First-principles data

Ni3AgAl4 (R3m), (11-20) surface, 6.8 Å film by EAM (force field) -> surface energy 1.20 J/m2
RbBS3(001) surface (P21/c), 11.2 Å slab by PBEsol -> surface energy 0.38 J/m2